First-principles data

We ran RPBE//rev-vdW-DF2 on the elementary step *H₂O + *O → 2 *OH over Ir(100) (remark: a lower minimum lies just before the saddle; the top lies below the separated reactants or products) and found that its ΔE‡ from the separately adsorbed reactants is -0.05 eV.